Within PBEsol ΔSCF on r2SCAN+rVV10 geometries, a surface Si atom (bonded to 3 Si, and to Hf of the adsorbate; 0.1 Å above the adsorbate-free surface's top heavy atom) beside the adsorbed product of the step Si-H* + HfCl4 → Si-HfCl3* + HCl on Si(110), with one H on each top Si atom (coverage 0.80 per nm²) (remark: its lab check passed, but had no case like this; the product may have lower forms) is found to have a core-level Si 2p3/2 binding energy (from the vacuum level of the adsorbate-free surface, calibrated to one measured line) of 103.86 eV and a core-level Si 2p3/2 binding-energy shift (relative to the substrate's own line) of -0.17 eV.
Within ωB97M-V//ωB97X-D3(BJ), the gas-phase dissociation GeH2I⁻ → GeH2⁻ + I (remark: not checked against measurements) is found to have a dissociation energy at 0 K of 3.24 eV.
Within r2SCAN+rVV10//rev-vdW-DF2, OH adsorbed on Co/Si-terminated CoSi(100) (1.17 nm² surface supercell) (remark: not checked against measurements; the surface itself rearranges; the slab's lower magnetic state isn't used) is found to have a mean formation energy per adsorbate (8.5 per nm², against H2O(g) and H2(g)) of -0.76 eV and a mean formation energy per adsorbate (13.7 per nm², against H2O(g) and H2(g)) of -0.55 eV.
Within r2SCAN on HSE06 geometries, a magnesium atom occupying an aluminum lattice site (Mg(Al)) in α-Al2O3 (charge +1, spin 1, about C1 symmetry, nucleus: Mg with 6 O at 1.94 to 2.36 Å, part of the defect, 2.36 Å from the atom with the most spin) is found to have a quadrupole coupling eQVzz/h of ²⁵Mg of 11.0 MHz and a net spin on the atom (in its Voronoi cell) of 0.005 electrons.
An O atom (neighbours Ga at 1.85 Å (which has 4 O), Ga at 1.89 Å (3 O), Zn at 2.01 Å (4 O); 2.94 Å from the defect) at an O vacancy (charge +1; the missing O was bonded to 1 In and 2 Ga; nearest metals Ga at 1.7 Å, In at 1.8 Å, Ga at 2.5 Å, Zn at 3.4 Å and In at 3.4 Å) in amorphous InGaZnO4 of low density (5.53 g/cm³) was studied in LAK on r2SCAN geometries (remark: not checked against measurements; a learned potential made the glass; this form is never the stable one in HSE06), where its isotropic ¹⁷O hyperfine coupling equals -90.0 MHz, its principal ¹⁷O hyperfine value (smallest in size) equals -78.0 MHz, its principal ¹⁷O hyperfine value (middle in size) equals -78.0 MHz and its principal ¹⁷O hyperfine value (largest in size) equals -112 MHz.
Within r2SCAN+rVV10, the reaction NH2* + MeSO3H → O3SMe* + NH3 (MeSO3H = methanesulfonic acid) on non-crystalline Si3N4 with 4.3 surface NH2 and 4.3 surface NH per square nanometer (1.16 nm² surface unit cell) (remark: this method missed its lab check on barriers; its edge-sharing tetrahedra may be unusually reactive; one patch of a glass that a learned potential made; the slab has a lower form) is found to have an activation barrier (from the adsorbed state) of 0.49 eV, a transition-state energy (relative to the separated reactants) of -0.61 eV and a largest barrier from a minimum on the path itself of 0.59 eV.
Within scalar-relativistic Hartree-Fock, an isolated pair of neutral Sc and Pb atoms (lowest electronic state found, spin-unrestricted) (remark: unlike r2SCAN's) is found to have a net number of unpaired spins (1.5 Å apart) of 3, a net number of unpaired spins (2 Å apart) of 3, a net number of unpaired spins (2.2 Å apart) of 3, a net number of unpaired spins (2.4 Å apart) of 3 and a net number of unpaired spins (2.6 Å apart) of 3.
CF2/MgO(100), clean surface (adsorbed as the whole molecule, 0.71 per square nanometre) was studied in rev-vdW-DF2//r2SCAN+rVV10 (remark: not checked against measurements; at best metastable, as a reacted form is lower in r2SCAN+rVV10), where its adsorption energy (negative if bound) equals -1.47 eV.
Within CCSD(T)//ωB97X-D3(BJ), the gas-phase ion-pair formation e⁻ + SiH2(SMe) → SiH(SMe)⁺ + H⁻ + e⁻ (remark: not checked against measurements) is found to have a thermochemical threshold energy at 0 K of 10.02 eV.
the dipolar dissociation (DD) channel e⁻ + IrO2H → O⁻ + [Ir(O)H]⁺ + e⁻ (gas phase) was studied in CCSD(T)//ωB97X-D3(BJ) (remark: not checked against measurements; some of this molecule's thresholds have a large triples correction), where its thermochemical threshold energy at 0 K equals 14.10 eV.
Within RPBE on rescaled rev-vdW-DF2 geometries, a single substitutional Mg impurity in the surface plane of Mo(100) (remark: the same calculation in rev-vdW-DF2 missed its lab check on pure metals; reference state: run without spin, though it may be magnetic) is found to have a segregation energy (from the like site 4.6 Å deep, negative if this site is favored) of -2.45 eV.
gaseous ReO2⁻ (triplet, anion of: rhenium dioxide) was studied in B2GP-PLYP-D3(BJ)//ωB97X-D3(BJ) (remark: the singlet is spin-contaminated, so the true gap is probably about twice this), where its electronic energy of the singlet relative to the triplet equals 0.28 eV.
Within scalar-relativistic ωB97M-V, an isolated neutral Br–W atom pair (head-on approach along the lowest potential curve found, at the stated c.m. energy) (remark: not checked against measurements; lacks spin-orbit coupling, which matters here) is found to have a distance of closest approach (at 1 eV) of 1.865 Å, a distance of closest approach (at 3 eV) of 1.792 Å, a distance of closest approach (at 10 eV) of 1.640 Å, a distance of closest approach (at 30 eV) of 1.434 Å and a distance of closest approach (at 100 eV) of 1.167 Å.
Within r2SCAN with a full core hole, an O atom (of a hydroxyl; neighbours Zn at 2.13 Å (which has 4 O), In at 2.19 Å (6 O), In at 2.20 Å (6 O); H at 1.010 Å; 1.01 Å from the defect) at interstitial H (charge +1; as a hydroxyl; nearest metals Zn at 2.4 Å, Zn at 2.6 Å, In at 2.6 Å, In at 2.8 Å and In at 3.0 Å) in amorphous In-Zn-O with In:Zn = 1:1 (convolved with a 1 eV broadening function, energies calibrated on the observed peak of ZnO) (remark: not checked against measurements; a learned potential made the glass) is found to have a peak cross-section of the O K-edge absorption (1st of 3 peaks) of 0.71 Mb, a peak cross-section of the O K-edge absorption (2nd of 3 peaks) of 0.87 Mb and a peak cross-section of the O K-edge absorption (3rd of 3 peaks) of 1.22 Mb.
the aqueous cleavage of the Si-N bond of Si(NHSiH3)(NH2)2-NHSiH3 (a cluster model of silicon nitride) by OH⁻ (3 further explicit waters, etchant at 1 mol/L, associative path) was studied in ωB97M-V/SMD//B3LYP-D4 (remark: this method missed its lab check; ωB97M-V's Si-N barriers are far below those from measured etch rates), where its Gibbs energy barrier at 25 °C (largest rise from the reactants or any minimum reached first) equals 58.8 kJ/mol, its log10 of the Eyring rate per bond in s⁻¹ (25 °C, 1 mol/L of etchant) equals 2.5 and its log10 of the second-order Eyring rate constant per bond in L mol⁻¹ s⁻¹ (25 °C, dilute limit) equals 2.5.
Within PBEsol on r2SCAN geometries, the model's only Al atom bonded to six Ti and one O in the electrode in a stack of Ti3AlC(001)/a-HfO2/Ti3AlC(001) MIM structure (remark: atoms' shifts narrowly missed their lab check; one small model of the interface; the stack's own moments are left out; the frozen core made Al's shifts 12% off in test molecules) is found to have an initial-state Al 2p binding-energy shift (relative to the mean line inside the electrode) of 0.37 eV.
Pt3In7 in Im-3m (r2SCAN structure) was studied in LAK, where its mean Fermi velocity equals 9.33 ×10⁵ m/s.
Within harmonic transition-state theory on rev-vdW-DF2, SiH2Br2(a) → SiHBr2(a) + H(a) on the Si-terminated (110) face of Mo3Si (remark: this method missed its lab check on barriers; it probably has a faster way to split) is found to have a log10 of the forward rate constant in s⁻¹ (200 °C) of 12.2, a log10 of the forward rate constant in s⁻¹ (300 °C) of 12.4, a log10 of the forward rate constant in s⁻¹ (400 °C) of 12.6, a log10 of the backward rate constant in s⁻¹ (300 °C, per site at unit coverages) of 13.0 and a log10 of the reaction probability per collision from the gas (300 °C) of 0.0.
the asymmetric 41.0° grain boundary (1 -11 7)/(3 -3 1) (Σ57) in fcc Rh was studied in GGA-PBEsol (remark: not checked against measurements), where its grain boundary energy equals 1.73 J/m².
Within PBEsol with spin–orbit coupling + Boltzmann transport, fcc Ir(100) with one adsorbed Ti atom per cell (118 Å² surface cell) (remark: the same calculation in r2SCAN missed its lab check) is found to have a diffuseness 1 - p of electron scattering (share of drift momentum lost, 0 if specular) of 0.455, an added resistivity times thickness per surface of a thick film of 3.50 μΩ cm nm, a diffuse-scattering cross-section per defect of 22.0 Å² and a rise in resistivity times thickness over the clean surface's, scaled to one defect per nm² of 1.69 μΩ cm nm.
Within r2SCAN+rVV10, BF3 adsorbed on W(110), with half a layer of O in threefold hollows (2×1) (coverage 0.88 per nm², intact) is found to have a shortest bond from adsorbate F to surface W of 2.21 Å, a shortest bond from adsorbate B to surface O of 1.54 Å and a largest change in B-F bond length on adsorption of 0.184 Å.
Within DD-r2SCAN, nitrogen in an interstitial position (N(i)) in monoclinic HfO2 in P21/c, no. 14 (spin-polarized, total moment 0 μB at charge state +1 and 1 μB at charge state 0, not the lowest-energy structure but a metastable one at charge state +1) is found to have a transition level above valence band (+1/0) of 2.69 eV and a transition level below conduction band (+1/0) of 3.89 eV.
The reaction AsH3(g) → AsH2* + H* (dissociative adsorption) at the two atoms of one dimer (bare Ge and bare Ge) on adsorbate-free Ge(001)-(2×1) strained biaxially by −1.5% in the surface plane (surface cell area 2.48 nm²) was studied in RPBE//r2SCAN+rVV10 (remark: r2SCAN+rVV10 missed its lab check on barriers), where its activation barrier (from the adsorbed state) equals 0.75 eV, its transition-state energy (relative to the separated reactants) equals 0.56 eV and its reverse barrier equals 1.53 eV.
GaAs (F-43m) with S on 3.7% of the As sites (8.1×10²⁰ cm⁻³) (periodic array of neutral dopants, at the undoped r2SCAN lattice, no spin-orbit coupling) was studied in TASK on r2SCAN geometries (remark: the same calculation in HSE06 missed its lab check; the Fermi level is uncertain; the sampled k-points may miss some valleys), where its Fermi level above the valence band edge equals 2.214 eV and its rise of the absorption edge equals 0.741 eV.
an O vacancy near the interface of amorphous HfO2 on amorphous InGa3Zn2O8 (1.0 Å into the amorphous HfO2 from interface 1, total charge 0, reaction: the O vacancy + H2 → 2 H on its cations) was studied in RPBE + transition-state theory with a kT/h prefactor (remark: one path at one site in one model; the H2 is bound to the site; not checked against measurements), where its log10 of the zero-point-corrected reverse rate per second (at 125 °C) equals -3.5 and its log10 of the zero-point-corrected reverse rate per second (at 400 °C) equals 3.4.
Within r2SCAN on r2SCAN+rVV10 geometries, a P atom (bonded to 3 H) of gaseous phosphine (PH3) (single molecule in vacuum) is found to have a Bader charge of P (ground state) of 1.40 e and a Bader charge of P (with the core hole, counting its charge) of 0.41 e.
the short-circuited Ta(110)/Pca2_1-HfO2(001)/Ta(110) heterostructure (8 cation planes thick, bcc Ta strained to fit the film, abrupt single-domain model, polarization counted from cubic fluorite, planes counted from the interface that the polarization points away from) was studied in r2SCAN+rVV10 (remark: not checked against measurements), where its density of states at the Fermi level in cation plane 1 equals 0.13 per eV per cation, its density of states at the Fermi level in cation plane 2 equals 0.0056 per eV per cation, its density of states at the Fermi level in cation plane 3 equals 0.00054 per eV per cation, its density of states at the Fermi level in cation plane 4 equals 4.6e-05 per eV per cation, its density of states at the Fermi level in cation plane 5 equals 7.9e-05 per eV per cation and its density of states at the Fermi level in cation plane 6 equals 0.0011 per eV per cation.
Within ωB97M-V without VV10//ωB97X-D3(BJ), gaseous SiCl3(NMe2) (name: trichloro(dimethylamino)silane) is found to have a dipole moment of 2.48 D.
the aqueous-phase reaction between NH2OH and SiH2(GeH3)2 forming SiH2(GeH3)(ONH2) and GeH4 (purely implicit solvation in pure water, undissociated molecules at 1 M) was studied in r2SCAN-D4/SMD//B3LYP-D4 (remark: checked against only a few measurements), where its Gibbs energy of reaction at 25 °C equals -46.1 kJ/mol.
Within r2SCAN-D4//ωB97X-D3(BJ), the gas-phase ion-pair formation e⁻ + BBr3(NCMe) → BBr2(NCMe)⁺ + Br⁻ + e⁻ (NCMe: acetonitrile) (remark: not checked against measurements) is found to have a thermochemical threshold energy at 0 K of 5.92 eV.
Within ωB97M-V//ωB97X-D3(BJ), the gas-phase fragmentation of YH2⁺ to H⁺ and neutral YH (remark: not checked against measurements) is found to have a dissociation energy at 0 K of 9.89 eV.
Within PBE0-D3(BJ), gaseous VO(OEt)3 is found to have a shortest V-O distance (centre to ligand) of 1.565 Å, a longest V-O distance (centre to ligand) of 1.756 Å, an intrinsic atomic orbital charge on the central V of 1.49 e and a Bader charge on the central V of 2.28 e.